DFT results

crystal; case; functional; remark; valence band offset (this phase's VBM minus the wurtzite film's, aligned on the anions) [eV]; ΔE_c (conduction-band edge minus that of the wurtzite film, anion-referenced) [eV]
GaN:Sc (16.7 cat%), layered hexagonal structure with the layers fixed flat; clamped to the wurtzite phase's (0001) plane at -2% biaxial strain, one quasi-random Ga40Sc8N48 cell; HSE06 on r2SCAN+rVV10 geometries; not checked against measurements; 0.30; 0.03
layered hexagonal (held flat) ZnO with Mg on 16.7% of the cation sites; clamped to the wurtzite phase's (0001) plane at 0% biaxial strain, one quasi-random Zn40Mg8O48 cell; HSE06 on r2SCAN+rVV10 geometries; not checked against measurements; 0.14; 0.48
layered hexagonal (held flat) GaN with Y on 16.7% of the cation sites; clamped to the wurtzite phase's (0001) plane at -3% biaxial strain, one quasi-random Ga40Y8N48 cell; HSE06 on r2SCAN+rVV10 geometries; not checked against measurements; 0.28; -0.59
AlN:Sc (8.33 cat%), layered hexagonal structure with the layers fixed flat; clamped to the wurtzite phase's (0001) plane at -3% biaxial strain, one quasi-random Al44Sc4N48 cell; HSE06 on r2SCAN+rVV10 geometries; not checked against measurements; 1.70; -0.12
AlN:Gd (8.33 cat%), layered hexagonal structure with the layers fixed flat; clamped to the wurtzite phase's (0001) plane at -2% biaxial strain, one quasi-random Al44Gd4N48 cell; HSE06 on r2SCAN+rVV10 geometries; "not checked against measurements; 4f levels left out"; 0.98; -0.17
Al₀.₆₇Sc₀.₃₃N:B (8.33 cat%), layered hexagonal structure with the layers fixed flat; clamped to the wurtzite phase's (0001) plane at 0% biaxial strain, one quasi-random Al28Sc16B4N48 cell; HSE06 on r2SCAN+rVV10 geometries; not checked against measurements; 0.59; -0.34
AlN:Gd (33.3 cat%), layered hexagonal structure with the layers fixed flat; clamped to the wurtzite phase's (0001) plane at +1% biaxial strain, one quasi-random Al32Gd16N48 cell; HSE06 on r2SCAN+rVV10 geometries; "not checked against measurements; 4f levels left out"; 0.66; -0.44
layered hexagonal (held flat) Al0.75Sc0.25N with La on 8.33% of the cation sites; clamped to the wurtzite phase's (0001) plane at 0% biaxial strain, one quasi-random Al32Sc12La4N48 cell; HSE06 on r2SCAN+rVV10 geometries; not checked against measurements; 0.75; -0.48
Al₀.₆₇Sc₀.₃₃N:La (8.33 cat%), layered hexagonal structure with the layers fixed flat; clamped to the wurtzite phase's (0001) plane at 0% biaxial strain, one quasi-random Al28Sc16La4N48 cell; HSE06 on r2SCAN+rVV10 geometries; not checked against measurements; 0.81; -0.82
GaN:Y (33.3 cat%), layered hexagonal structure with the layers fixed flat; clamped to the wurtzite phase's (0001) plane at -2% biaxial strain, one quasi-random Ga32Y16N48 cell; HSE06 on r2SCAN+rVV10 geometries; not checked against measurements; 0.38; -0.24
layered hexagonal phase of AlN containing magnesium at 8.33% and titanium at 8.33% of the cation sites, constrained to stay flat; clamped to the wurtzite phase's (0001) plane at -3% biaxial strain, one quasi-random Al40Mg4Ti4N48 cell; HSE06 on r2SCAN+rVV10 geometries; not checked against measurements; 1.28; 0.43
AlN:Sc (50 cat%), layered hexagonal structure with the layers fixed flat; clamped to the wurtzite phase's (0001) plane at +2% biaxial strain, one quasi-random Al24Sc24N48 cell; HSE06 on r2SCAN+rVV10 geometries; not checked against measurements; 0.39; -0.19
GaN:Gd (16.7 cat%), layered hexagonal structure with the layers fixed flat; clamped to the wurtzite phase's (0001) plane at -1% biaxial strain, one quasi-random Ga40Gd8N48 cell; HSE06 on r2SCAN+rVV10 geometries; "not checked against measurements; 4f levels left out"; 0.20; -0.12
GaN:La (16.7 cat%), layered hexagonal structure with the layers fixed flat; clamped to the wurtzite phase's (0001) plane at +1% biaxial strain, one quasi-random Ga40La8N48 cell; HSE06 on r2SCAN+rVV10 geometries; not checked against measurements; 0.21; -0.06
AlN:La (8.33 cat%), layered hexagonal structure with the layers fixed flat; clamped to the wurtzite phase's (0001) plane at -1% biaxial strain, one quasi-random Al44La4N48 cell; HSE06 on r2SCAN+rVV10 geometries; not checked against measurements; 0.38; -0.06
AlN:In (33.3 cat%), layered hexagonal structure with the layers fixed flat; clamped to the wurtzite phase's (0001) plane at -1% biaxial strain, one quasi-random Al32In16N48 cell; HSE06 on r2SCAN+rVV10 geometries; not checked against measurements; 0.34; 0.21